Computed values

At the DFT-HSE06 level, V10Mo(100) (C2/m) (film thickness 10.6 Å) (remark: doubtful: it includes the strain energy of another functional's geometry) shows a surface energy per unit area of 2.8 J/m2.

According to DFT-HSE06, Mn4ZnGaC2(11-20) (P-6m2) (film thickness 7.1 Å) (remark: doubtful: it includes the strain energy of another functional's geometry) has a surface energy per unit area of 1.9 J/m2.

At the DFT-HSE06 level, Ta2Ge(101) (I4/mcm) (film thickness 8.0 Å) (remark: doubtful: it includes the strain energy of another functional's geometry) shows a surface energy per unit area of 2.3 J/m2.

At the DFT-HSE06 level, a (11-20)-oriented surface of Lu2Te3 (lutetium(III) telluride) (R-3) (film thickness 7.3 Å) shows a surface energy per unit area of 0.5 J/m2.

According to MACE-MPA-0 (machine-learned potential), HfNbPd(100) (P4/nmm) (film thickness 8.5 Å) has a surface energy per unit area of 2.0 J/m2.

According to DFT-HSE06, Ta2AlC MAX phase(10-10) (P6_3/mmc) (film thickness 13.3 Å) (remark: doubtful: it includes the strain energy of another functional's geometry) has a surface energy per unit area of 3.3 J/m2.

At the DFT (LDA) level, the (100) surface of TiZnBi (I4/mmm) (12.5 Å film) (remark: doubtful: it includes the strain energy of another functional's geometry) shows a surface energy per unit area of 1.4 J/m2.

According to rMS-RPBEl, CsNaPtAs2(100) (Cmcm) (film thickness 13.6 Å) (remark: doubtful: it includes the strain energy of another functional's geometry) has a surface energy per unit area of 0.2 J/m2.